Computed values

Q: What does PBE+D3(BJ) give for Ca16SCl31 (space group R3m, #160)?
A: The maximum site-projected spin moment is 0.597 μB.